Computed values

* O vacancy in the vicinity of the a-Al2O3/a-HfO2 interface, 1.7 Å from interface 2 in a-HfO2, coordinated by 1 Al and 2 Hf, EF at the a-HfO2 VBM, chemical potential referenced to O2 molecules: HISS (remark: one site in one model; not checked against measurements) E_f (q = 0) 6.98 eV
* cyclo[CH(SiCl)CHCHCHCH] ring on Ni-terminated Ni2Si(100), δ phase, axes ordered b < a < c: optB88-vdW//rev-vdW-DF2 (remark: the same calculation in rev-vdW-DF2 missed its lab check; some starts fell apart, so it may be short-lived) formation energy referenced to gas-phase HCl, SiH4, CH4 and H2 2.75 eV
* atomic carbon adsorbed on ruthenium (0001) with CN preadsorbed at 3.9 per nm², surface cell area 1.02 nm²: optB88-vdW//rev-vdW-DF2 (remark: the same calculation in rev-vdW-DF2 missed its lab check on clean surfaces) formation energy ΔEf with respect to gaseous CH4 and H2 1.63 eV, shift in adsorption energy vs. the clean surface (positive if weaker) 0.47 eV
* c-CH(SiH)CHCHCHCH adsorbed on the Si-terminated h-MoSi2(10-11) surface: RPBE//rev-vdW-DF2 (remark: the same calculation in rev-vdW-DF2 missed its lab check) formation energy w.r.t. SiH4(g) + CH4(g) + H2(g) 6.01 eV
* SiF on the (110) surface of molybdenum precovered with 10.7 oxygen atoms per nm², surface cell area 1.12 nm²: r2SCAN+rVV10//rev-vdW-DF2 (remark: the same calculation in rev-vdW-DF2 missed its lab check on clean surfaces; the layer has a lower arrangement that the search missed) formation energy w.r.t. HF(g) + SiH4(g) + H2(g) -2.14 eV, shift in adsorption energy vs. the clean surface (positive if weaker) 0.69 eV
* O vacancy near the Al2O3/cation-terminated In0.5Ga0.5As(001) interface, 5.8 Å into the amorphous Al2O3 from interface 2, the lower cation-terminated (001) face of In0.5Ga0.5As against Al2O3, at a site bonded to 3 Al, Fermi level at the VBM of In0.5Ga0.5As, against O2 molecules: DFT-HSE06 (remark: one site in one model; not checked against measurements) E_f (q = 0) 6.23 eV
* Ir(cyclo[C(CHCH3)CHCHCHCH]) adsorbed on Ir(111) precovered with 5.8 O per nm², surface cell area 1.03 nm²: r2SCAN+rVV10//rev-vdW-DF2 (remark: the same calculation in rev-vdW-DF2 missed its lab check on clean surfaces) formation energy relative to Ir(s), CH4(g) and H2(g) 7.65 eV, shift in adsorption energy vs. the clean surface (positive if weaker) 0.58 eV
* Al(CH3)2Cp adsorbed on Al/Ni-terminated NiAl(110): RPBE//rev-vdW-DF2 (remark: the same calculation in rev-vdW-DF2 missed its lab check) formation energy (against Al(CH3)2Cp(g)) 0.47 eV, formation energy relative to Al(s), CH4(g) and H2(g) 8.29 eV
* O vacancy near the nitrided SiO2/4H-SiC interface (polar faces), 0.9 Å into the amorphous SiO2 from interface 1, the Si face, (0001), of 4H-SiC against nitrided SiO2, at a site bonded to 2 Si, Fermi level at the VBM of 4H-SiC, against O2 molecules: DFT-r2SCAN (remark: one site in one model; not checked against measurements) E_f (q = +2) 5.71 eV, E_f (q = +1) 5.72 eV, E_f (q = 0) 5.45 eV
* interstitial O in amorphous In-Ga-Zn oxide (In:Ga:Zn = 1:4:1), at a site where it rests at charge 0 as a peroxide ion, with O bonded to Zn at 1.96 Å, Ga at 2.08 Å, and O bonded to Ga at 1.88 Å, Zn at 2.08 Å, Fermi level at the conduction band minimum, against ½O2: HISS (remark: a learned potential made the glass; not checked against measurements, and a related check on crystals missed; a single hole may be bound too weakly; one site in one model) E_f (q = -1) -0.19 eV
* Ni(CO)* on NiSi(010) (Ni/Si termination, cell with b < a < c): RPBE//rev-vdW-DF2 (remark: the same calculation in rev-vdW-DF2 missed its lab check) formation energy (reference phases: Ni(s), CH4(g), H2O(g), H2(g)) 0.90 eV
* SiF2CH3 on CsCl-structured RuSi(110), mixed Ru/Si termination: optB88-vdW//rev-vdW-DF2 (remark: the same calculation in rev-vdW-DF2 missed its lab check) formation energy referenced to gas-phase CH4, SiH4, HF and H2 -3.46 eV